First-principles data

fluorinated w-ZnO(10$\bar{1}$0), 11.9 F nm⁻², surface Zn atom (bonded to O and 2 F, and to 2 F of the adsorbate; 2.7 Å below the adsorbate-free surface's top heavy atom) beside reacted WF6 (split into F5W (on O and Zn) and F (on Zn)), coverage 0.75 × 10¹⁴ cm⁻² / r²SCAN+rVV10 (remark: the surface is metastable, as it has a lower form; other products may be lower) / bonded Zn–O distance 1.94 Å / shortest Zn–F bond length 1.96 Å / d$_{max}$(Zn–F) 2.00 Å / d$_{min}$(Zn_surf–F_ads) 1.97 Å / d$_{max}$(Zn–F) to the adsorbate 2.11 Å